At the r2SCAN meta-GGA level, a PKA on the C sublattice of SiC (F-43m) (one 22.6 eV recoil event along [1 0.08 0.09] in a 184-atom cell at 0 K, 4-fold coordinated by Si, launched 55° from the vector to a bonded neighbour, initial line of flight passing 0.5 Å from the C atom 4.3 Å ahead) (remark: not checked against measurements) shows an excess potential energy ΔE_pot over the pristine lattice at the trajectory's highest-energy snapshot of 18.70 eV.